Calculated properties

Q: What does GFN1-xTB (tight binding) give for trigonal cobalt nickel silicide (CoNi2Si6) in P-3m1, trigonal (biaxial ε∥ = +0.75%, (0001) plane)?
A: The strain energy is 1.106 meV per atom and the average of the two in-plane principal stresses (tension taken as positive) is 1.431 GPa.

Task: estimate the MS2 result for hexagonal LaH2F in P6/mmm, hexagonal (uniaxially strained by +2% along [11-20], zero transverse strain).
Answer: strain energy 2.070 meV per atom and σ (uniaxial, tension positive) 2.088 GPa

Task: estimate the CHGNet 0.3.0 (machine-learned potential) result for C1b NiMnSb ([001] axis strained uniaxially by -1.2%).
Answer: strain energy 0.731 meV per atom and σ (uniaxial, tension positive) -1.131 GPa

Q: What does SevenNet-l3i5 (machine-learned potential) give for tetragonal Cs3BrI2 in I4/mmm, tetragonal (biaxial ε∥ = -0.75%, (001) plane)?
A: The strain energy is 0.414 meV per atom and the average of the two in-plane principal stresses (tension taken as positive) is -0.158 GPa.